* grain-boundary diffusion of Ir along the (11-21)[1-100] symmetric tilt boundary of hcp Ru: DFT-PBEsol (remark: the same calculation in r2SCAN missed its lab check) energy of substitutional Ir relative to the lowest-energy Ir configuration there 0.00 eV, relative stability of the Ir_Ru–V_Ru pair (energy above the most stable Ir state there) 2.06 eV
* gaseous Pd(NH2)(hfac), name: amido(hexafluoroacetylacetonato)palladium: PBE0-D3(BJ)//ωB97X-D3(BJ) electronic energy difference (triplet minus singlet) 0.28 eV
* Ta4N5 (I4/m, tetragonal), Li at an interstitial site: DFT-r2SCAN Li Bader charge 0.89 e, atomic magnetic moment of lithium 0 μ_B, Ω_rel 1.7 Å³, closest Li-N contact 2.12 Å
* c-Si, F-Au pair (F(i)–Au(Si)), charge-state-specific ground-state geometry: DD-r2SCAN ΔV_rel (q = +1, EF = EV) 15.0 Å³, relaxation volume at charge +1, Fermi level at the bottom of the conduction band 12.3 Å³, lower bound over defect orientations of the formation energy change per unit tensile biaxial strain in the (001) plane, charge +1, Fermi level at VBM -134 meV/%, largest (most positive) strain derivative of the formation energy among defect orientations, (001) biaxial tension, charge state +1, Fermi level at the valence band maximum -109 meV/%, strain derivative of the defect formation energy for uniaxial stress along [110] (tensile strain positive), charge state +1, EF at the VBM, minimum over defect orientations -118 meV/%, maximum strain derivative of the defect formation energy over orientations, uniaxial tension along [110], charge state +1, Fermi level at the VBM 16 meV/%
* neighbouring pair of O_Te substitutions in the same Te sublayer of a free-standing 2H-MoTe2 monolayer: dielectric-dependent range-separated hybrid r2SCAN (remark: a charge is only barely stable; such values missed their lab check) (+/0) defect level above the top of the valence band 0.05 eV, (+/0) defect level below the bottom of the conduction band 1.85 eV, charge-state transition energy E(+1/0) on the absolute vacuum scale -5.35 eV
* gas-phase abstraction reaction between Ru(CH2CHCHCH2)(PhEt) and Br yielding Ru(cyclo[C(CH2CH2)CHCHCHCHCH])(CH2CHCHCH2) plus HBr, PhEt: ethylbenzene: ωB97X-D3(BJ) ΔS_rxn at 298 K and 1 bar 28.6 J/(mol K), reaction zero-point energy change ΔE_ZPE -23.0 kJ/mol
* post-reaction complex of the gas-phase protolysis Si(OCH3)4 + N2H4 → Si(NHNH2)(OCH3)3 + CH3OH, singlet state: ωB97X-D3(BJ) r(H–O) for the bond made in the reaction 0.97 Å, MBO of the H–O bond that forms in the reaction 0.96
* V_O with 2 added H near the a-Al2O3/a-SiO2 interface, 5.2 Å deep in a-Al2O3, measured from interface 1: DFT-HSE06 (remark: one site in one model; the passivant doesn't stay bonded at the defect) spin-only total magnetic moment of the supercell, charge state +1 1 μ_B, Hirshfeld spin moment of the H atom carrying the most spin, charge state +1 0.21 μ_B
* stepped (0001) surface of 4H-SiC (bilayer step height), all other surface sites capped by H, reaction CH3* + H* → CH2* + H2(g) (elimination from an adsorbed fragment; the group's H leaves with the other site's H) at two neighbouring atoms of a step's edge (C-CH3 and C-H), slab model with a 2.62 nm² lateral cell: transition-state theory on rev-vdW-DF2//r2SCAN+rVV10 (remark: not checked against measurements; a lower path may exist; the saddle may be that of another motion) decadic logarithm of the kinetic constant for passing over the barrier, k in s⁻¹, at 1100 °C 2.2, decadic logarithm of the kinetic constant for passing over the barrier, k in s⁻¹, at 1350 °C 4.3, decadic logarithm of the kinetic constant for passing over the barrier, k in s⁻¹, at 1600 °C 5.9
* (101) surface of α-cristobalite SiO2 with 4.9 Q³ silanols/nm², band of the O-H stretch of weakly hydrogen-bonded OH bonded to Si (the higher in wavenumber of 2 such; one mode per cell) at the reacting site before the step In-O-H* + HfCl4 → In-O-HfCl3* + HCl (earlier: InMe3 binds at O-H and loses Me as CH4, then H2O replaces the grafted group's Me with OH, releasing CH4 (twice)), computational cell 1.6 nm² in area: r2SCAN+rVV10 (remark: not checked against measurements) infrared intensity per cell for polarization perpendicular to the surface 3.1 km/mol
* α-Al2O3 (R-3c, rhombohedral), Zr-Zr pair (Zr(Al)–Zr(Al)), charge +1, spin 1/2, about D3 symmetry, nucleus: O with 3 Al at 1.85 to 2.00 Å and 1 Zr at 2.02 Å, 2.02 Å from the atom with the most spin, mean of 6 alike: r2SCAN on HSE06 geometries (remark: the sign means little, as η is near 1) ¹⁷O quadrupolar coupling constant CQ 2.47 MHz
* β-Si3N4 (P63/m), B on Si's site next to Ge on Si's site, in its lowest form at each charge: DFT-HSE06 (remark: the supercell may bias an open shell's anisotropy; not checked against measurements) lowest eigenvalue of the elastic dipole tensor in charge state 0 (positive for lattice expansion) -9.0 eV, middle principal value of the elastic dipole tensor Pij at q = 0 (positive = expands the crystal) -3.2 eV, maximum eigenvalue of the elastic dipole tensor Pij for q = 0 (positive = expansive) -1.4 eV